{"formula": "Hf4ZnAlC2", "sg": "P-6m2", "xc": "r²SCAN", "interband ε2 (0.5 eV)": 28, "interband ε2 (0.75 eV)": 28, "interband ε2 (1 eV)": 25, "interband ε2 (1.25 eV)": 27, "interband ε2 (1.5 eV)": 19, "interband ε2 (2 eV)": 11}
{"formula": "Sm4Co3Ga16", "sg": "P4/mmm, no. 123", "xc": "r²SCAN", "interband ε2 (3 eV)": 24, "interband ε2 (5 eV)": 8.5}
{"formula": "Hf2ZrCu", "sg": "P4/mmm, no. 123", "xc": "r²SCAN", "interband ε2 (3 eV)": 13, "interband ε2 (5 eV)": 8.9}
{"formula": "Ca3Pd3Ag", "sg": "Cmcm", "xc": "r²SCAN", "interband ε2 (3 eV)": 6.4, "interband ε2 (5 eV)": 4.5}